DFT results

Calculations on Ba2TiMn3As4O2 (Fmmm) with PBEsol (remark: not the ground state) yield an average distance from Mn to its 2 nearest neighbors of 1.990 Å.